When orthorhombic Ba3Zn3Bi4 in Pnna, #52 is calculated with DFT (r2SCAN), the atomic volume is 35 Å³ per atom.